Calculated properties

TiCuGaSi (P4/nmm, #129) by DFT (r2SCAN) => average Bader volume of Ti 10.4 Å3, average Bader volume of Cu 12.3 Å3, average Bader volume of Ga 16.7 Å3, average Bader volume of Si 17.2 Å3
Sc3TeS (P2_1/m, #11) by DFT (r2SCAN) => average Bader volume of Sc 14.6 Å3, average Bader volume of Te 36.6 Å3, average Bader volume of S 25.6 Å3
Hf2Co2Si (Cmmm, #65) by DFT (r2SCAN) => average Bader volume of Hf 14.1 Å3, average Bader volume of Co 15.1 Å3, average Bader volume of Si 19.6 Å3
Na6TiCl8 (R-3m, #166) by r²SCAN+U => average Bader volume of Na 9.2 Å3, average Bader volume of Ti 12.1 Å3, average Bader volume of Cl 34.5 Å3
Na5PuS5 (C2/m, #12) by DFT (r2SCAN) => average Bader volume of Na 9.8 Å3, average Bader volume of Pu 18.1 Å3, average Bader volume of S 36.9 Å3
Cu2GaAl2 (Pmmn, #59) by DFT (r2SCAN) => average Bader volume of Cu 19.5 Å3, average Bader volume of Ga 16.0 Å3, average Bader volume of Al 8.9 Å3
RbUCl5 (C2/c, #15) by r²SCAN+U => average Bader volume of Rb 29.2 Å3, average Bader volume of U 19.2 Å3, average Bader volume of Cl 35.9 Å3
MgB2C2 (Cmce, #64) by DFT (r2SCAN) => average Bader volume of Mg 5.3 Å3, average Bader volume of B 3.5 Å3, average Bader volume of C 17.7 Å3
CoRhP (Pnma, #62) by DFT (r2SCAN) => average Bader volume of Co 9.3 Å3, average Bader volume of Rh 13.7 Å3, average Bader volume of P 11.9 Å3
Ca2NiRuGe2 (P-4m2, #115) by DFT (r2SCAN) => average Bader volume of Ca 14.9 Å3, average Bader volume of Ni 14.4 Å3, average Bader volume of Ru 19.4 Å3, average Bader volume of Ge 26.9 Å3
HgAlTeI (P3m1, #156) by r²SCAN+rVV10 => average Bader volume of Hg 41.5 Å3, average Bader volume of Al 8.1 Å3, average Bader volume of Te 45.5 Å3, average Bader volume of I 46.6 Å3
Y4GaSe3 (Cmmm) by DFT (r2SCAN) => average Bader volume of Y 16.4 Å3, average Bader volume of Ga 33.9 Å3, average Bader volume of Se 32.4 Å3